Computed values

* Pd6CuIn5 in Immm: DFT-r2SCAN mean Bader basin volume (Pd) 18.1 Å³, mean Bader basin volume (Cu) 12.8 Å³, mean Bader basin volume (In) 15.9 Å³
* CaPtP in I41md: DFT-r2SCAN mean Bader basin volume (Ca) 12.9 Å³, mean Bader basin volume (Pt) 25.0 Å³, mean Bader basin volume (P) 20.7 Å³
* Ac2MgIrO6 in P21/c: DFT-r2SCAN mean Bader basin volume (Mg) 4.3 Å³, mean Bader basin volume (Ac) 20.1 Å³, mean Bader basin volume (Ir) 11.6 Å³, mean Bader basin volume (O) 12.1 Å³
* calcite-type strontium carbonate: DFT-r2SCAN mean Bader basin volume (Sr) 17.5 Å³, mean Bader basin volume (C) 3.5 Å³, mean Bader basin volume (O) 17.0 Å³
* Sr2Cu2SbAs in P-6m2: DFT-r2SCAN mean Bader basin volume (Sr) 19.4 Å³, mean Bader basin volume (Cu) 19.4 Å³, mean Bader basin volume (Sb) 36.0 Å³, mean Bader basin volume (As) 32.0 Å³
* ditungsten pentoxide (W2O5) in P2/m: r2SCAN+U mean Bader basin volume (W) 10.2 Å³, mean Bader basin volume (O) 14.2 Å³
* Cr2CoRh9 in P4/mmm: DFT-r2SCAN mean Bader basin volume (Cr) 9.6 Å³, mean Bader basin volume (Co) 10.2 Å³, mean Bader basin volume (Rh) 14.7 Å³
* Ra2CoReO6 in Fm-3m: r2SCAN+U mean Bader basin volume (Ra) 23.4 Å³, mean Bader basin volume (Co) 9.6 Å³, mean Bader basin volume (Re) 9.2 Å³, mean Bader basin volume (O) 12.2 Å³